We ran PBEsol on r2SCAN geometries on glide on (110) with slip vector 1/2[1-11] in cubic CoAl in Pm-3m, No. 221 (remark: not checked against measurements) and found that its unstable stacking fault energy γ_usf with in-plane relaxation also allowed is 1276 mJ/m².

We ran LDA on r2SCAN geometries on slip by 1/2[1-10] on (111) in GaAs in F-43m (in the shuffle set, under 3% tensile strain along the plane's normal, counting the work against that constant stress) (remark: not checked against measurements) and found that its unstable stacking fault energy γ_usf with in-plane relaxation also allowed is 1110 mJ/m².

When slip by 1/2[1-10] on (111) in ZnS in F-43m (in the shuffle set, under 2% compressive biaxial strain in the plane) is calculated with PBEsol on r2SCAN geometries (remark: not checked against measurements), the unstable stacking fault energy γ_usf with relaxation only normal to the slip plane is 894 mJ/m².

When glide on (111) with slip vector 1/2[1-10] in cubic InP in F-43m, No. 216 (shuffle set, free-hole concentration of 2×10²⁰ cm⁻³) is calculated with PBEsol on r2SCAN geometries (remark: not checked against measurements), the unstable stacking fault energy γ_usf with in-plane relaxation also allowed is 791 mJ/m².

We ran PBEsol on r2SCAN geometries on slip by [10-1] on (010) in HfSi2 in Cmcm (between atomic planes 1.55 Å apart, axes c < a < b) (remark: not checked against measurements) and found that its unstable stacking fault energy γ_usf with in-plane relaxation also allowed is 1477 mJ/m².

We ran r2SCAN on glide on (111) with slip vector 1/6[11-2] in cubic GaSb in F-43m, No. 216 (glide-set plane, n-type with a carrier density of 2×10²⁰ cm^-3) (remark: not checked against measurements) and found that its unstable stacking fault energy γ_usf with relaxation only normal to the slip plane is 1126 mJ/m², its normalised shear displacement at the peak of the γ-line, out-of-plane relaxation only is 0.5, its maximum restoring stress, relaxation along the plane normal only is 14.94 GPa and its generalised stacking fault energy at complete slip, with relaxation restricted to the normal direction is 50.8 mJ/m².

We ran LDA on r2SCAN geometries on glide on (001) with slip vector 1/2[110] in cubic BAs in F-43m, No. 216 (d = 1.20 Å between the atomic planes on either side of the cut) (remark: not checked against measurements) and found that its unstable stacking fault energy γ_usf with relaxation only normal to the slip plane is 4813 mJ/m².

We ran LDA on r2SCAN geometries on glide on (111) with slip vector 1/6[11-2] in cubic Al in Fm-3m, No. 225 (2% biaxial tensile strain in the plane) (remark: not checked against measurements) and found that its unstable stacking fault energy γ_usf with relaxation only normal to the slip plane is 178 mJ/m² and its generalised stacking fault energy at complete slip, with relaxation restricted to the normal direction is 134 mJ/m².